Simulation summary

According to GGA-PBEsol, the band of the O-C stretch of CH3 bonded to O (mixed with the Hf-O stretch of O bonded to C and Hf; the highest in wavenumber of 3 such; one mode per cell) at the reacting site before the step O-Hf(OMe)3* → O-HfH(OMe)2* + H2C=O (earlier: Hf(OMe)4 monomer binds at O-H and loses OMe as MeOH) on α-cristobalite SiO2(101) surface with 4.9 single silanol groups per nm² (slab model with a cell area of 1.6 nm²) has a mean length of the bonds involved in the stretch of 1.395 Å. At the r2SCAN+rVV10 level, the band of the Ge-Si stretch of Si bonded to three C and Ge (mixed with the motion of the slab's own bonds; one mode per cell) at the reacting site after the step SiMe3(NMe2) → SiMe3* + NMe2* on clean Ge(100)-p(2×2) with buckled dimers (slab model with a cell area of 1.3 nm²) (remark: the product may have lower forms) shows a mean length of the bonds involved in the stretch of 2.393 Å, a bond-projected interatomic force constant in Cartesian coordinates of 7.9 eV/Å² and a contribution of the assigned motion to the band of 67 %.